First-principles data

1. CaGe4Ir2Y in Immm: DFT-r2SCAN C11 189 GPa, C12 60.6 GPa, C13 99.1 GPa, C22 256 GPa, C23 82.8 GPa, C33 185 GPa
2. AlCuLa3 in C2/m: DFT-r2SCAN (remark: metallic, and in good metals electrons carry most of the heat) bulk modulus divided by modulus of rigidity 2.58, longitudinal sound velocity vL 3.18 km s⁻¹, shear sound velocity 1.61 km s⁻¹, average sound speed v_avg 1.80 km s⁻¹, ΘD 176 K, minimum phonon thermal conductivity 0.38 W/mK
3. Cl4CrCs2 in Cmce: r2SCAN+U+rVV10 nearest-neighbour bond length d(Cr–Cl) 2.40 Å, nearest-neighbour bond length d(Cs–Cl) 3.45 Å
4. Cl7Rb3Tc in Cm: r2SCAN+rVV10 average volume per atom 30.6 Å³/atom